{"compound": "the reaction Ru(C6H6)* + O* → Ru(cyclo[CCHCHCHCHCH])* + OH* on Ru(0001)", "method": "RPBE//rev-vdW-DF2", "activation barrier from the separately adsorbed reactants [eV]": 2.03}
{"compound": "orthorhombic Pca2_1 Hf0.5Zr0.5O2 with La and Ce on 6.25% and 3.12% of the cation sites and compensating V_O on 1.56% of the O sites", "system": "stress-free, Zr15Hf14La2CeO63 SQS supercell, one configuration", "method": "LDA", "mean static permittivity (at fixed strain)": 24.9, "static permittivity along the long axis a (at fixed strain)": 21.5, "static permittivity along b (at fixed strain)": 26.3, "static permittivity along the polar axis c (at fixed strain)": 26.8}
{"compound": "CH3 adsorbed on Pt(111)", "method": "detailed balance with unit sticking on rev-vdW-DF2", "remark": "this method missed its lab check on binding energies", "log10 of the desorption rate constant in s⁻¹ (200 °C)": -7.2, "log10 of the desorption rate constant in s⁻¹ (300 °C)": -3.2, "log10 of the desorption rate constant in s⁻¹ (400 °C)": -0.5}
{"compound": "loss of one H atom from adsorbed NH3 to the Rh(111) surface, leaving NH2* and H*, at a chlorine precoverage of 4.0 atoms per nm²", "system": "lateral cell area: 1.01 nm²", "method": "rev-vdW-DF2", "remark": "not checked against measurements", "reaction energy (each species adsorbed separately) [eV]": 0.45}